DFT results

Ge1 Hf1 O3 (No. 221) was studied in GGA-PBE, where its isotropic shear modulus μ (Hill approximation) equals 78.70 GPa, its isotropic Young's modulus in the Voigt–Reuss–Hill (VRH) scheme equals 204.2 GPa, its elastic stiffness coefficient c<sub>11</sub> equals 333.4 GPa, its elastic stiffness coefficient c<sub>12</sub> equals 85.58 GPa and its elastic stiffness coefficient c<sub>44</sub> equals 57.60 GPa.
Within SevenNet-l3i5 (machine-learned potential), NbMo3 (Cmmm) is found to have an isotropic shear modulus μ (Hill approximation) of 38.37 GPa, an isotropic Young's modulus in the Voigt–Reuss–Hill (VRH) scheme of 109.3 GPa, a polycrystalline Poisson's ratio ν (Hill average) of 0.425, a longitudinal sound speed in the polycrystalline material of 5.520 km s⁻¹, an aggregate shear-wave velocity V<sub>S</sub> of 1.995 km s⁻¹ and a Debye temperature from elastic wave velocities of 265.6 K.
theta-TaN was studied in PET-MAD-S 1.6 (machine-learned potential), where its isotropic shear modulus μ (Hill approximation) equals 222.0 GPa, its isotropic Young's modulus in the Voigt–Reuss–Hill (VRH) scheme equals 519.0 GPa, its elastic stiffness coefficient c<sub>11</sub> equals 549.1 GPa, its elastic stiffness coefficient c<sub>12</sub> equals 134.6 GPa, its elastic stiffness coefficient c<sub>13</sub> equals 74.04 GPa and its elastic stiffness coefficient c<sub>33</sub> equals 692.4 GPa. Experiment gives TaN (hcp) a Young's modulus of 575.6 GPa.
Within SevenNet-0 (machine-learned potential), Al2 Co1 Pt1 Ru2 (No. 99) is found to have an isotropic shear modulus μ (Hill approximation) of 43.07 GPa, an isotropic Young's modulus in the Voigt–Reuss–Hill (VRH) scheme of 120.5 GPa, an elastic stiffness coefficient c<sub>11</sub> of 221.0 GPa, an elastic stiffness coefficient c<sub>12</sub> of 179.3 GPa, an elastic stiffness coefficient c<sub>13</sub> of 186.2 GPa and an elastic stiffness coefficient c<sub>33</sub> of 238.4 GPa.
CoPd2Si6 (Immm) was studied in MACE-MPA-0 (machine-learned potential), where its isotropic shear modulus μ (Hill approximation) equals 19.10 GPa, its isotropic Young's modulus in the Voigt–Reuss–Hill (VRH) scheme equals 54.86 GPa, its polycrystalline Poisson's ratio ν (Hill average) equals 0.436, its longitudinal sound speed in the polycrystalline material equals 5.602 km s⁻¹, its aggregate shear-wave velocity V<sub>S</sub> equals 1.882 km s⁻¹ and its Debye temperature from elastic wave velocities equals 258.1 K.
Within GGA-PBEsol, ordered InSb<sub>0.25</sub>As<sub>0.75</sub> (No. 215) (remark: doubtful) is found to have an isotropic shear modulus μ (Hill approximation) of 16.51 GPa, an isotropic Young's modulus in the Voigt–Reuss–Hill (VRH) scheme of 44.75 GPa, an elastic stiffness coefficient c<sub>11</sub> of 67.93 GPa, an elastic stiffness coefficient c<sub>12</sub> of 43.19 GPa, an elastic stiffness coefficient c<sub>44</sub> of 20.04 GPa and a polycrystalline Poisson's ratio ν (Hill average) of 0.355.
Zr2CSe MAX phase (P63/mmc) was studied in SevenNet-0 (machine-learned potential), where its isotropic shear modulus μ (Hill approximation) equals 69.11 GPa, its isotropic Young's modulus in the Voigt–Reuss–Hill (VRH) scheme equals 176.9 GPa, its elastic stiffness coefficient c<sub>11</sub> equals 210.1 GPa, its elastic stiffness coefficient c<sub>12</sub> equals 73.72 GPa, its elastic stiffness coefficient c<sub>13</sub> equals 94.86 GPa and its elastic stiffness coefficient c<sub>33</sub> equals 273.4 GPa.
Hg1 Ti3 (No. 221) was studied in PET-OMAD-S (machine-learned potential), where its isotropic shear modulus μ (Hill approximation) equals 35.18 GPa, its isotropic Young's modulus in the Voigt–Reuss–Hill (VRH) scheme equals 96.13 GPa, its elastic stiffness coefficient c<sub>11</sub> equals 143.2 GPa, its elastic stiffness coefficient c<sub>12</sub> equals 108.4 GPa, its elastic stiffness coefficient c<sub>44</sub> equals 56.18 GPa and its polycrystalline Poisson's ratio ν (Hill average) equals 0.366.
Within PET-MAD-S 1.6+D3(BJ) (machine-learned potential), Hf1 I1 P1 (No. 156) is found to have an isotropic shear modulus μ (Hill approximation) of 22.04 GPa, an isotropic Young's modulus in the Voigt–Reuss–Hill (VRH) scheme of 53.08 GPa, an elastic stiffness coefficient c<sub>11</sub> of 96.75 GPa, an elastic stiffness coefficient c<sub>12</sub> of 17.06 GPa, an elastic stiffness coefficient c<sub>13</sub> of 7.53 GPa and an elastic stiffness coefficient c<sub>33</sub> of 39.21 GPa.
Fe2CoZn (P4/mmm) was studied in PET-OMat-S (machine-learned potential), where its isotropic shear modulus μ (Hill approximation) equals 59.94 GPa, its isotropic Young's modulus in the Voigt–Reuss–Hill (VRH) scheme equals 157.6 GPa, its elastic stiffness coefficient c<sub>11</sub> equals 163.5 GPa, its elastic stiffness coefficient c<sub>12</sub> equals 121.4 GPa, its elastic stiffness coefficient c<sub>13</sub> equals 127.1 GPa and its elastic stiffness coefficient c<sub>33</sub> equals 205.8 GPa.
3R graphite (C) (relaxed from C2/m) was studied in DFT-LDA, where its isotropic shear modulus μ (Hill approximation) equals 122.8 GPa, its isotropic Young's modulus in the Voigt–Reuss–Hill (VRH) scheme equals 297.3 GPa, its E − E(diamond structure) equals 13.41 meV per atom and its polycrystalline Poisson's ratio ν (Hill average) equals 0.211. Measurements on C (diamond, Fd-3m) find a shear modulus of 535.7 GPa, a Young's modulus of 1141 GPa (natural diamond) and a Poisson's ratio of 0.07 (298 K).
Within GGA-PBE, ordered Mg<sub>0.2</sub>Zn<sub>0.8</sub>O (No. 166) is found to have an isotropic shear modulus μ (Hill approximation) of 67.54 GPa, an isotropic Young's modulus in the Voigt–Reuss–Hill (VRH) scheme of 178.0 GPa, an elastic stiffness coefficient c<sub>11</sub> of 271.0 GPa, an elastic stiffness coefficient c<sub>12</sub> of 115.3 GPa, an elastic stiffness coefficient c<sub>13</sub> of 102.1 GPa and an elastic stiffness coefficient c<sub>33</sub> of 284.5 GPa.
C1 Ge3 (No. 10) was studied in PET-OMat-S (machine-learned potential), where its isotropic shear modulus μ (Hill approximation) equals 45.01 GPa, its isotropic Young's modulus in the Voigt–Reuss–Hill (VRH) scheme equals 111.0 GPa, its polycrystalline Poisson's ratio ν (Hill average) equals 0.233, its longitudinal sound speed in the polycrystalline material equals 4.949 km s⁻¹, its aggregate shear-wave velocity V<sub>S</sub> equals 2.921 km s⁻¹ and its Debye temperature from elastic wave velocities equals 367.1 K.
Within SevenNet-0 (machine-learned potential), Ag1 Ga1 O6 Sn2 (No. 146) is found to have an isotropic shear modulus μ (Hill approximation) of 46.61 GPa, an isotropic Young's modulus in the Voigt–Reuss–Hill (VRH) scheme of 125.7 GPa, an elastic stiffness coefficient c<sub>11</sub> of 249.1 GPa, an elastic stiffness coefficient c<sub>12</sub> of 135.6 GPa, an elastic stiffness coefficient c<sub>13</sub> of 84.67 GPa and an elastic stiffness coefficient c<sub>33</sub> of 177.8 GPa.
Within EAM (force field), Co1 Fe1 Ni2 (No. 51) is found to have an isotropic shear modulus μ (Hill approximation) of 63.93 GPa, an isotropic Young's modulus in the Voigt–Reuss–Hill (VRH) scheme of 169.2 GPa, a polycrystalline Poisson's ratio ν (Hill average) of 0.323, a longitudinal sound speed in the polycrystalline material of 5.322 km s⁻¹, an aggregate shear-wave velocity V<sub>S</sub> of 2.720 km s⁻¹ and a Debye temperature from elastic wave velocities of 406.1 K.
Within MACE-MPA-0 (machine-learned potential), Mo2 P4 Re1 Ta1 (No. 25) is found to have an isotropic shear modulus μ (Hill approximation) of 123.2 GPa and an isotropic Young's modulus in the Voigt–Reuss–Hill (VRH) scheme of 319.3 GPa.
ordered AlAs<sub>0.25</sub>P<sub>0.75</sub> (No. 215) was studied in PET-MAD-S 1.6 (machine-learned potential), where its isotropic shear modulus μ (Hill approximation) equals 45.08 GPa, its isotropic Young's modulus in the Voigt–Reuss–Hill (VRH) scheme equals 113.0 GPa, its elastic stiffness coefficient c<sub>11</sub> equals 116.4 GPa, its elastic stiffness coefficient c<sub>12</sub> equals 56.05 GPa, its elastic stiffness coefficient c<sub>44</sub> equals 59.03 GPa and its polycrystalline Poisson's ratio ν (Hill average) equals 0.253.
ordered CsCl<sub>0.8</sub>I<sub>0.2</sub> (No. 123) was studied in PET-MAD-S 1.6 (machine-learned potential), where its isotropic shear modulus μ (Hill approximation) equals 6.36 GPa, its isotropic Young's modulus in the Voigt–Reuss–Hill (VRH) scheme equals 16.07 GPa, its elastic stiffness coefficient c<sub>11</sub> equals 20.72 GPa, its elastic stiffness coefficient c<sub>12</sub> equals 6.48 GPa, its elastic stiffness coefficient c<sub>13</sub> equals 5.02 GPa and its elastic stiffness coefficient c<sub>33</sub> equals 27.68 GPa.
Within PET-OMat-S (machine-learned potential), Cl1 P1 Pd2 Sb2 (No. 4) is found to have an isotropic shear modulus μ (Hill approximation) of 19.78 GPa, an isotropic Young's modulus in the Voigt–Reuss–Hill (VRH) scheme of 54.54 GPa, a polycrystalline Poisson's ratio ν (Hill average) of 0.379, a longitudinal sound speed in the polycrystalline material of 3.840 km s⁻¹, an aggregate shear-wave velocity V<sub>S</sub> of 1.697 km s⁻¹ and a Debye temperature from elastic wave velocities of 206.5 K.
Within SevenNet-l3i5 (machine-learned potential), MnCoB2 (P21/m) is found to have an isotropic shear modulus μ (Hill approximation) of 109.1 GPa, an isotropic Young's modulus in the Voigt–Reuss–Hill (VRH) scheme of 287.9 GPa, a polycrystalline Poisson's ratio ν (Hill average) of 0.319, a longitudinal sound speed in the polycrystalline material of 7.662 km s⁻¹, an aggregate shear-wave velocity V<sub>S</sub> of 3.949 km s⁻¹ and a Debye temperature from elastic wave velocities of 657.1 K.
Within DFT-LDA, Sn3Ge2Si (P3m1) is found to have an isotropic shear modulus μ (Hill approximation) of 39.04 GPa, an isotropic Young's modulus in the Voigt–Reuss–Hill (VRH) scheme of 95.76 GPa, an elastic stiffness coefficient c<sub>11</sub> of 116.0 GPa, an elastic stiffness coefficient c<sub>12</sub> of 32.55 GPa, an elastic stiffness coefficient c<sub>13</sub> of 26.52 GPa and an elastic stiffness coefficient c<sub>33</sub> of 122.0 GPa.
Within PET-OMAD-S (machine-learned potential), B5NP2As2 (R3m) is found to have an isotropic shear modulus μ (Hill approximation) of 85.66 GPa, an isotropic Young's modulus in the Voigt–Reuss–Hill (VRH) scheme of 218.7 GPa, an elastic stiffness coefficient c<sub>11</sub> of 257.6 GPa, an elastic stiffness coefficient c<sub>12</sub> of 156.3 GPa, an elastic stiffness coefficient c<sub>13</sub> of 59.25 GPa and an elastic stiffness coefficient c<sub>33</sub> of 406.5 GPa.
ordered HgS<sub>0.5</sub>Se<sub>0.5</sub> (No. 156) was studied in GGA-PBE, where its isotropic shear modulus μ (Hill approximation) equals 14.13 GPa, its isotropic Young's modulus in the Voigt–Reuss–Hill (VRH) scheme equals 38.46 GPa, its elastic stiffness coefficient c<sub>11</sub> equals 65.76 GPa, its elastic stiffness coefficient c<sub>12</sub> equals 39.32 GPa, its elastic stiffness coefficient c<sub>13</sub> equals 31.43 GPa and its elastic stiffness coefficient c<sub>33</sub> equals 77.76 GPa.
ordered Cd<sub>0.75</sub>Zn<sub>0.25</sub>Te (No. 215) was studied in CHGNet 0.3.0 (machine-learned potential), where its isotropic shear modulus μ (Hill approximation) equals 2.96 GPa, its isotropic Young's modulus in the Voigt–Reuss–Hill (VRH) scheme equals 8.62 GPa, its elastic stiffness coefficient c<sub>11</sub> equals 37.50 GPa, its elastic stiffness coefficient c<sub>12</sub> equals 32.19 GPa, its elastic stiffness coefficient c<sub>44</sub> equals 3.18 GPa and its polycrystalline Poisson's ratio ν (Hill average) equals 0.458.
Within GFN1-xTB (tight binding), ordered GaP<sub>0.5</sub>As<sub>0.5</sub> (No. 31) is found to have an isotropic shear modulus μ (Hill approximation) of 32.42 GPa, an isotropic Young's modulus in the Voigt–Reuss–Hill (VRH) scheme of 82.99 GPa, a polycrystalline Poisson's ratio ν (Hill average) of 0.280, an empirical-model Hv of 4.895 GPa, a longitudinal sound speed in the polycrystalline material of 4.917 km s⁻¹ and an aggregate shear-wave velocity V<sub>S</sub> of 2.718 km s⁻¹.
GaAl2P3 (P3m1) was studied in GFN1-xTB (tight binding), where its isotropic shear modulus μ (Hill approximation) equals 35.11 GPa, its isotropic Young's modulus in the Voigt–Reuss–Hill (VRH) scheme equals 89.13 GPa, its elastic stiffness coefficient c<sub>11</sub> equals 117.0 GPa, its elastic stiffness coefficient c<sub>12</sub> equals 41.24 GPa, its elastic stiffness coefficient c<sub>13</sub> equals 35.03 GPa and its elastic stiffness coefficient c<sub>33</sub> equals 122.9 GPa.
NaLaTi2O6 (Fm-3m) (at 12 GPa) was studied in GGA-PBE, where its isotropic shear modulus μ (Hill approximation) equals 118.5 GPa, its isotropic Young's modulus in the Voigt–Reuss–Hill (VRH) scheme equals 303.6 GPa, its elastic stiffness coefficient c<sub>11</sub> equals 423.5 GPa, its elastic stiffness coefficient c<sub>12</sub> equals 135.7 GPa and its elastic stiffness coefficient c<sub>44</sub> equals 104.0 GPa.
Ba3 N1 P1 (No. 221) was studied in GGA-PBEsol, where its isotropic shear modulus μ (Hill approximation) equals 27.67 GPa, its isotropic Young's modulus in the Voigt–Reuss–Hill (VRH) scheme equals 68.36 GPa, its elastic stiffness coefficient c<sub>11</sub> equals 93.91 GPa, its elastic stiffness coefficient c<sub>12</sub> equals 17.64 GPa, its elastic stiffness coefficient c<sub>44</sub> equals 22.27 GPa and its polycrystalline Poisson's ratio ν (Hill average) equals 0.235.
Within MACE-MPA-0 (machine-learned potential), Al1 In2 O6 Sc1 (No. 146) is found to have an isotropic shear modulus μ (Hill approximation) of 78.35 GPa, an isotropic Young's modulus in the Voigt–Reuss–Hill (VRH) scheme of 203.3 GPa, an elastic stiffness coefficient c<sub>11</sub> of 300.2 GPa, an elastic stiffness coefficient c<sub>12</sub> of 136.0 GPa, an elastic stiffness coefficient c<sub>13</sub> of 100.6 GPa and an elastic stiffness coefficient c<sub>33</sub> of 247.1 GPa.
Mg1 Se3 Zn2 (No. 156) was studied in MACE-MPA-0 (machine-learned potential), where its isotropic shear modulus μ (Hill approximation) equals 22.12 GPa, its isotropic Young's modulus in the Voigt–Reuss–Hill (VRH) scheme equals 58.18 GPa, its elastic stiffness coefficient c<sub>11</sub> equals 88.94 GPa, its elastic stiffness coefficient c<sub>12</sub> equals 37.62 GPa, its elastic stiffness coefficient c<sub>13</sub> equals 30.69 GPa and its elastic stiffness coefficient c<sub>33</sub> equals 96.23 GPa.
Ba2YTaO6 (Fm-3m) was studied in GGA-PBEsol, where its isotropic shear modulus μ (Hill approximation) equals 86.37 GPa, its isotropic Young's modulus in the Voigt–Reuss–Hill (VRH) scheme equals 217.5 GPa, its elastic stiffness coefficient c<sub>11</sub> equals 304.5 GPa, its elastic stiffness coefficient c<sub>12</sub> equals 73.32 GPa and its elastic stiffness coefficient c<sub>44</sub> equals 70.98 GPa.
In1 S2 Sc1 Te1 (No. 44) was studied in GGA-PBE, where its isotropic shear modulus μ (Hill approximation) equals 4.85 GPa and its isotropic Young's modulus in the Voigt–Reuss–Hill (VRH) scheme equals 12.86 GPa.